- potassium molybdenum oxide (KMoO₃) (space group Pm-3m): HSE06 hybrid DFT net magnetization 0.0 μ_B/atom
- Co-Rh compound CoRh₈ (space group I4/mmm): r2SCAN meta-GGA net magnetization 0.0 μ_B/atom
- titanium tin fluoride (TiSnF₈) (space group Amm2): r2SCAN+rVV10 net magnetization 0.0 μ_B/atom
- PbGeTe₂ (space group R3m): r2SCAN+rVV10 net magnetization 0.0 μ_B/atom